Simulation summary

We ran HSE06 on O-site S in corundum (aluminum oxide) (total magnetic moment 0 μB for q = +2 and 1 μB for q = +1) (remark: one charge is never the lowest (negative U)) and found that its (+1/+2) double donor level above the valence band is 1.85 eV and its (+1/+2) double donor level below the conduction band is 6.26 eV. We ran r2SCAN-D4//ωB97X-D3(BJ) on gaseous HfI(NMe2)2⁻ (singlet, anion of: bis(dimethylamido)iodohafnium) and found that its ΔE(singlet → triplet) excluding zero-point energy is 0.27 eV. We ran r2SCAN on an O atom (bonded to 3 In and 1 Zn; 3.65 Å from the defect) at interstitial H (charge -1; as a hydroxyl; nearest metals Zn at 2.2 Å, Zn at 2.4 Å, In at 2.6 Å, In at 2.6 Å and In at 2.7 Å) in non-crystalline In-Zn oxide of metal composition In:Zn = 1:1 (remark: such values missed their lab check; a learned potential made the glass; metals trap two of the electrons, and in HSE06 such forms are almost never as stable as charge +1; includes a lasting rearrangement of the glass; the sign means little, as η is near 1) and found that its nuclear quadrupole coupling constant C_Q of ¹⁷O is -2.33 MHz and its η (EFG) is 0.94. We ran RPBE on Ti at the Σ13 (31-40)[0001] symmetric tilt grain boundary in hcp Ru (one solute atom per 0.83 nm²) (remark: only its sign in r2SCAN was checked against measurements; the host has moments that may be an artifact) and found that its ΔW_sep per solute atom (Rice-Wang), solute at the most stable site of either fracture surface, negative for embrittlement is -0.02 eV. We ran optB88-vdW//r2SCAN+rVV10 on the reaction O-H* + MoF6 → O-MoF5* + HF on Cu2O(100) model of the Cu native oxide, with 5.6 bridging OH sites per nm² (1.43 nm² of surface per supercell) (remark: r2SCAN+rVV10 missed its lab check on barriers; a spin crossing wasn't calculated; a structure isn't fully relaxed; an electron probably moves on adsorption; the adsorbed molecule is an ion) and found that its activation energy from the adsorbed state is 0.69 eV. When wurtzite Al0.67Sc0.33N with B on 16.7% of the cation sites ((0001) film at -1% biaxial strain, one quasi-random Al24Sc16B8N48 cell, single domain) is calculated with r2SCAN+rVV10 (remark: not checked against measurements), the piezoelectric stress coefficient e33 is 2.13 C/m2, the piezoelectric stress coefficient e31 is -0.69 C/m2, the piezoelectric stress coefficient e15 is -0.26 C/m2 and the piezoelectric modulus e31,f of a laterally clamped film is -1.88 C/m2. We ran PBEsol on B-site W in zincblende boron phosphide (charge state -1) (remark: from a small supercell, whose images affect the defect strongly) and found that its W–P distance to the 4 nearest P neighbors is 2.22 Å and its W–P stretching force constant for the 4 nearest P neighbors is 20.7 eV/Å². We ran transition-state theory on optB88-vdW//r2SCAN+rVV10 (no better than guessing on published processes) on the initial uptake of MoO2Cl2 after the inhibitor (dimethylamino)trimethylsilane (100 Pa; a full layer wherever it stays) on Cl-Si(100) (2×1, singly terminated dimer atoms) relative to a-HfO2 at a surface OH coverage of 6.7 nm⁻² (under 10 Pa of precursor) (remark: r2SCAN+rVV10 missed its lab check on sticking probabilities; first steps on ideal surfaces, not a film's selectivity; one patch of a glass that a learned potential made; the limits are for a further step that takes 1 s or no time; this approach missed its lab check on selectivity) and found that its lower-bound log10 uptake selectivity (rate on Cl-terminated Si over rate on HfO2) at 250 °C is -11.5 and its upper limit of the log10 uptake rate ratio, Cl-terminated Si vs. HfO2, at 250 °C is -4.7. We ran DD-r2SCAN on O-site N in α-quartz silicon dioxide (space group P3221) (total magnetic moment 2 μB for q = +1 and 1 μB for q = 0) (remark: such values missed their lab check) and found that its Franck–Condon shift d_FC in charge state +1, from the geometry of charge state 0 is 1.60 eV, its Huang–Rhys factor in charge state +1, starting from the geometry of charge state 0 is 31, its effective phonon energy at charge +1, +1/0 configuration coordinate is 45 meV, its Franck–Condon shift d_FC in charge state 0, from the geometry of charge state +1 is 1.74 eV, its Huang–Rhys factor in charge state 0, starting from the geometry of charge state +1 is 31 and its effective phonon energy at charge 0, +1/0 configuration coordinate is 50 meV. When the reaction C6H9* + H* → BuCCH at a full inhibitor layer of 1-hexyne (bound by BuCCH + OH* → C6H9* + H2O; 5.0 per nm²) on amorphous HfO2 with 6.7 OH per nm² (1.19 nm² cell) is calculated with transition-state theory on rev-vdW-DF2//r2SCAN+rVV10 (remark: r2SCAN+rVV10 missed its lab check on layers' densities and losses; one patch of a glass that a learned potential made; the reference surface relaxed to a lower form), the Arrhenius activation energy of the forward reaction at 250 °C is 0.50 eV, the log10 of the forward rate constant in s⁻¹ at 250 °C is 8.8 and the log10 of the backward rate constant (s⁻¹) at 250 °C is 6.1. We ran HSE06 on an O atom (bonded to 2 Si at 1.63 to 1.65 Å with an angle of 129°; 1.6 Å from the defect's centre; 0.4 Å into the amorphous SiO2 from the interface) at a regular Si-Si bond with added 2 H (charge 0; 0.6 Å into the Si from the interface) in a stack of Si(001)–SiO2 interface model 3 (remark: one small model of the interface; atoms move off their sites; a lower structure may be missing) and found that its IAO partial charge on O in the ground state is -0.92 e. When Y-doped polar orthorhombic HfO2 (Pca2₁) with Y on 6.25% of cation sites and charge-compensating vacancies on 1.56% of O sites (Hf30Y2O63 SQS (one configuration), (111) film, in-plane strain -2% biaxial, single domain, long axis labelled 1, polarization axis labelled 3 with its sense taken from the fluorite parent) is calculated with r2SCAN (remark: not checked against measurements), the stiffness tensor element c44 is 92 GPa, the stiffness tensor element c55 is 89 GPa and the stiffness tensor element c66 is 129 GPa.